| compound | space group | case | theory | remark | result |
|---|---|---|---|---|---|
| clean (110) surface of tungsten | - | reaction Mo(NMe2)4 → C8H23MoN4* + H* (by C-H scission; Mo(NMe2)4 = tetrakis(dimethylamido)molybdenum) at a full inhibitor layer of (dimethylamino)trimethylsilane (bound by SiMe3(NMe2) → SiC5H14N* + ½ H2; 2.0 per nm²), lateral cell area 1.48 nm², under 10 Pa of gas | transition-state theory on rev-vdW-DF2//r2SCAN+rVV10 | not checked against measurements; a product has no bond to the surface, and might desorb; an unconfirmed saddle; with estimated vibrations | log10 of the back-reaction rate constant in s⁻¹ at 250 °C -4.0 |
| MoOBr₄* → MoBr₄* + O* on the Mo/N-terminated β-Mo₂N(001) surface | - | - | rev-vdW-DF2 | this method puts whole depositions too far uphill | ΔrE for separately adsorbed species -0.30 eV |
| the reaction CN* → C* + N* on Al/Rh-terminated RhAl(110) | - | - | harmonic transition-state theory on r2SCAN+rVV10//rev-vdW-DF2 | the same calculation in rev-vdW-DF2 missed its lab check on barriers | lg(k_fwd/s⁻¹) at 200 °C -17.8; lg(k_fwd/s⁻¹) at 300 °C -12.6; lg(k_fwd/s⁻¹) at 400 °C -8.9; base-10 logarithm of the per-site reverse rate constant in s⁻¹ at 300 °C and unit coverages 1.4 |
| diamond cubic Si | - | Co–Ge complex (Coᵢ–Ge(Si)), charge +1, spin 1, about C2v symmetry, nucleus: Co with 9 Si at 2.42 to 2.75 Å and 1 Ge at 2.77 Å, part of the defect and with the most spin | DD-PBE0 on HSE06 geometries | not checked against measurements | CQ(⁵⁹Co) 3.06 MHz |
| oxygen vacancy close to the interface between amorphous Al₂O₃ and (2̄01) β-Ga₂O₃ | - | 6.0 Å into the β-Ga2O3 from interface 1, total charge +1, reaction: H in the O vacancy → the vacancy + H on a nearby anion | r2SCAN meta-GGA | one path at one site in one model; not checked against measurements | activation energy of the forward reaction 1.80 eV; activation energy of the reverse reaction 0.66 eV; energy difference between final and initial states, E_f − Ei 1.14 eV |
| near-interface Si dangling bond with three O neighbours in SiO₂/Si(001) (model 4) | - | 3.3 Å into the amorphous SiO2 from interface 1, total charge 0, reaction: Si• + H2 → Si-H + H | HISS | one path at one site in one model; the same calculation in HSE06 missed its lab check | formation energy of the initial state from the neutral dangling bond and gas-phase H₂ 0.10 eV; energy at the top of the minimum-energy path relative to the unreacted neutral dangling bond and isolated H₂ 0.62 eV; ΔE_rxn (separated reactants → separated products) 0.22 eV |
| 4H-SiC | P63mc | interstitial N, 4H polytype, charge +1, on the C site with 4 Si at 1.88 to 1.90 Å, atom: Si with 1 N at 1.77 Å and 3 C at 1.83 to 1.89 Å, 1.8 Å from the defect | HSE06 ΔSCF on r2SCAN geometries | such values missed their lab check; the frozen core may make Si's shifts 10 to 20% too large | Si 2p BE shift referenced to the same crystallographic site in the pristine host 0.95 eV; Si 2p core-level binding energy shift relative to the average over Si sites in the perfect crystal 0.93 eV |
| gaseous c-C3H6⁺ | - | doublet, cation of: cyclopropane | ωB97X-D3(BJ) | - | R_C–H 1.085 Å; length of the shortest C-C bond 1.476 Å; maximum C-C bond length 1.834 Å |